Computed values

OH-terminated α-cristobalite SiO₂(101) with 4.9 single Si-OH groups per nm², band of the Si-O stretch of OH bonded to Hf and Si (one mode per cell) at the reacting site after the step O-HfCl2(OH)* + H2O → O-HfCl(OH)2* + HCl (earlier: HfCl4 binds at O-H and loses Cl as HCl, then H2O replaces the grafted group's Cl with OH, releasing HCl), 1.6 nm² cell
functional: DFT (PBEsol)
remark: not checked against measurements; the product may have lower forms
infrared intensity per cell for polarization perpendicular to the surface: 28 km/mol